{"formula": "CH3O on C6H6/Mo(321) at a precoverage of 1.2 C6H6/nm²", "case": "periodic surface cell of 1.67 square nanometres", "xc": "RPBE//rev-vdW-DF2", "remark": "the same calculation in rev-vdW-DF2 missed its lab check on clean surfaces; the clean surface's cell may differ in width", "ΔΔE_ads vs. clean surface (positive = weaker binding) [eV]": 0.07}
{"formula": "(001) face of monoclinic HfO2, reconstructed while bare and then modified by replacing O with 2 Cl at 5.7 per nm²", "case": "recoil ejection of HfCl from the surface, outward-normal kick to the whole HfCl group, 2 Hf-O and 3 Hf-Cl bonds to the surface, Hf 2.26 Å below the highest atom, 1.06 nm² cell, 0 K", "xc": "r²SCAN+rVV10 on r²SCAN geometries", "remark": "not checked against measurements", "rigid separation energy of neutral HfCl from the surface (no atoms relaxed) [eV]": 17.94}
{"formula": "the aqueous cleavage of the Si-O bond of Si(CH3)2(OH)-OSi(OH)3 (a cluster model of a low-k organosilicate) by H2F3⁻", "case": "3 further explicit waters, etchant at 1 mol/L, associative path", "xc": "ωB97M-V/SMD//B3LYP-D4", "remark": "this method missed its lab check; the change with temperature is unreliable", "free energy of activation ΔG_act (80 °C, max. rise from reactants or any prior minimum) [kJ/mol]": 73.5, "log10 of the Eyring rate constant per bond (s⁻¹) at 80 °C and 1 M etchant": 2.0}
{"formula": "P21/c monoclinic ZrO2 with cation-site Gd (12.5%) and anion-site F (6.25%)", "case": "zero pressure, one Zr28Gd4O60F4 SQS", "xc": "HSE06 on r²SCAN+rVV10 geometries", "remark": "not checked against measurements; 4f levels left out", "ΔE_HOMO relative to the polar Pca2_1 phase, aligned at the anions [eV]": -0.02, "CBM relative to the polar Pca21 phase's CBM, anion-aligned [eV]": -0.17}
{"formula": "amorphous In-Zn mixed oxide with a molar In-to-Zn ratio of 1:2", "case": "Zn atom (bonded to 4 O; 3.03 Å from the defect) at interstitial H (charge -1; as a hydroxyl; nearest metals Zn at 2.4 Å, In at 2.5 Å, Zn at 2.6 Å, In at 2.7 Å and Zn at 2.7 Å)", "xc": "r2SCAN meta-GGA", "remark": "such values missed their lab check; a learned potential made the glass; it may ionize in a larger cell; metals trap two of the electrons, and in HSE06 such forms are almost never as stable as charge +1", "C_Q(⁶⁷Zn) [MHz]": -7.7, "asymmetry parameter η of the electric field gradient tensor": 0.41}
{"formula": "α-cristobalite SiO2(101) surface with 4.9 single silanol groups per nm²", "case": "band of the O-H stretch of hydrogen-bonded OH bonded to Si (the highest in wavenumber of 3 such; one mode per cell) at the reacting site after the step O-H* + Si(nPr)(OMe)3 → O-Si(OMe)3* + C3H8, slab model with a cell area of 1.6 nm²", "xc": "r²SCAN+rVV10", "remark": "such values missed their lab check in r2SCAN+rVV10; the product may have lower forms", "harmonic vibrational wavenumber ν̃ [cm-1]": 3620, "harmonic frequency of the deuterated isotopologue (D replacing H) [cm-1]": 2637}
{"formula": "amorphous In-Ga-Zn oxide (In:Ga:Zn = 1:2:1)", "case": "Zn atom (bonded to 4 O; 3.41 Å from the defect) at an O vacancy holding one H (charge -1; as H on metal; the missing O was bonded to 2 Ga and 1 Zn; nearest metals Ga at 1.4 Å, Ga at 2.1 Å, Zn at 2.6 Å, Ga at 2.9 Å and Ga at 3.1 Å)", "xc": "LAK on r²SCAN geometries", "remark": "such values missed their lab check; a learned potential made the glass; it may ionize in a larger cell; metals trap two of the electrons, and in HSE06 such forms are almost never as stable as charge +1", "C_Q(⁶⁷Zn) [MHz]": -38.0}
{"formula": "β-gallia", "case": "Ti-for-Ga substitution next to a vacant Ga site, charge +1, spin 1/2, on the Ga site with 4 O at a mean 1.84 Å and the Ga site with 4 O at a mean 1.84 Å, about C2 symmetry, nucleus: O with 2 Ga at 1.87 to 2.03 Å and 1 Ti at 2.05 Å, 3.15 Å from the atom with the most spin, mean of 2 alike", "xc": "HSE06 hybrid DFT", "remark": "the ground state is unsure; may be spin-contaminated", "¹⁷O principal hyperfine coupling constant (smallest in magnitude) [MHz]": -25.5, "¹⁷O A-tensor eigenvalue of intermediate magnitude [MHz]": -26.5, "oxygen-17 hyperfine interaction tensor eigenvalue farthest from zero [MHz]": 217, "core contribution to the ¹⁷O Fermi contact term [MHz]": -70.0}